Calculations on Cd replacing Sn (site 1 of 3) in CaNb$_{6}$Sn$_{6}$ intermetallic [P6/mmm, No. 191] (1 in 12) with r²SCAN yield a unit-cell edge length a of 5.775 Å, a c-axis length of 9.815 Å, an average distance from the impurity site to the 6 nearest atoms of 3.016 Å and an atomic volume change ΔΩ/Ω$_{0}$ of 0.505 %.

With r²SCAN, we obtain for titanium niobium nickel germanide (Ti$_{4}$NbNi$_{3}$Ge$_{4}$) [Pm, No. 6] a unit-cell edge length a of 6.439 Å, a unit cell dimension b of 3.651 Å and a c-axis length of 7.461 Å.

Calculations on Ni replacing Pt in A15 Nb$_{3}$Pt [Pm-3n, No. 223] (1 in 8) with r²SCAN yield a unit-cell edge length a of 5.160 Å, an average distance from the impurity site to the 12 nearest atoms of 2.844 Å and an atomic volume change ΔΩ/Ω$_{0}$ of -0.653 %.

With r²SCAN, we obtain for Pd substituting for Si in Zr2Si [I4/mcm] (1 in 8) a unit-cell edge length a of 6.618 Å, a c-axis length of 5.350 Å, an average distance from the impurity site to the 10 nearest atoms of 2.824 Å and an atomic volume change ΔΩ/Ω$_{0}$ of 0.645 %.

Calculations on Ti2CrCo [P4/mmm] with r²SCAN yield a unit-cell edge length a of 2.970 Å, a c-axis length of 6.005 Å, a D$_{calc}$ of 6.479 g/cc, a mean nearest-neighbour distance of 2.578 Å and a minimum distance between any two atoms of 2.575 Å.

Calculations on Si replacing As (site 3 of 6) in In$_{2}$Al$_{5}$As$_{6}$Sb [R3m, No. 160] (16.7% Si) with r²SCAN yield a unit-cell edge length a of 4.091 Å, a c-axis length of 72.56 Å, an average distance from the impurity site to the 4 nearest atoms of 2.554 Å and an atomic volume change ΔΩ/Ω$_{0}$ of -0.748 %.

Calculations on Ca replacing Y in yttrium indium aluminum nitride (YInAlN$_{3}$) [P2$_{1}$, No. 4] (1 in 6) with r²SCAN yield a unit-cell edge length a of 6.056 Å, a unit cell dimension b of 5.341 Å, a c-axis length of 6.081 Å, an average distance from the impurity site to the 4 nearest atoms of 2.387 Å and an atomic volume change ΔΩ/Ω$_{0}$ of 0.163 %.

With r²SCAN, we obtain for Ga replacing Mg in karrooite (magnesium dititanate) (25% Ga) a unit-cell edge length a of 3.723 Å, a unit cell dimension b of 9.722 Å, a c-axis length of 10.05 Å, an average distance from the impurity site to the 6 nearest atoms of 2.034 Å and an atomic volume change ΔΩ/Ω$_{0}$ of 0.167 %.